MgNiO2 [R-3m] by r2SCANh => calculated smallest valence-to-conduction band separation at the same k-point 4.74 eV, crystal density 5.24 g/cm³, energy relative to competing phases 13 meV atom⁻¹
Be9O6N2 [P63/mmc] by r2SCAN => calculated smallest valence-to-conduction band separation at the same k-point 5.66 eV